Computed values

1. intermetallic CoAuInBi [Pmn2$_1$, orthorhombic], +4.5% shear strain between [001] and [010]: PET-OMAD-S (machine-learned potential) total energy per atom referenced to zero strain 3.538 meV per atom, shear stress σ$_s$ 1.232 GPa
2. ZnSnO3 [R3m]: PET-MAD-S 1.6+D3(BJ) (machine-learned potential) lowest optical phonon frequency at Γ (imaginary shown as negative) 129.6 1/cm
3. Ga$_2$PSb [R3m, rhombohedral], -1% biaxial strain in the (0001) plane: DFT (r2SCAN) out-of-plane strain ε$_⊥$ for the (0001) orientation 0.428 %
4. Co2Hg3Cd [Cmmm]: DFT-PBE calculated band gap on the k-point mesh, which may exceed the true gap (0 if below 0.1 eV) 0.00 eV
5. CsAu$_3$NI [P3m1, trigonal]: PET-OMAD-S (machine-learned potential) atomic volume 31.7 A^3/atom
6. B$_3$AlP$_2$Sb$_2$ [Amm2, orthorhombic]: HSE03 calculated band gap 0.00 eV
7. SiGe [Cm, monoclinic], +3.6% biaxial strain in the (001) plane: GFN1-xTB (tight binding) (remark: doubtful: so small a gap may close between the k-points) calculated band gap 0.09 eV; vs measured: Si0.5Ge0.5 (alloy, amorphous): optical gap = 1.43 eV (film, hydrogenated a-Si,Ge:H, about 50 at.% Ge, magnetron sputtered, Tauc plot)
8. rock-salt CuO, at 12 GPa: DFT (r2SCAN) calculated band gap 0.00 eV
9. Mg$_2$PBr [R3m, rhombohedral], on the lattice of Mg2AsBr: SevenNet-0+D3(BJ) (machine-learned potential) G$_{Hill}$ 10.57 GPa, Young's modulus (Voigt–Reuss–Hill average) 27.22 GPa, elastic stiffness constant C$_{11}$ 52.11 GPa, elastic stiffness constant C$_{12}$ 23.38 GPa, elastic stiffness constant C$_{13}$ 6.27 GPa, elastic stiffness constant C$_{33}$ 30.19 GPa
10. lead manganese nickel oxide Pb$_2$MnNiO$_5$ [Ima2, orthorhombic]: DFT (r2SCAN) magnetization M 0.56 μB/atom
11. GeSc$_2$Te$_4$ [I$\bar{4}$m2, tetragonal]: DFT-PBE heat of formation -0.82 eV/atom
12. Al$_3$N$_2$P [Amm2, orthorhombic]: HSE06@PBE calculated minimum direct band gap 1.520 eV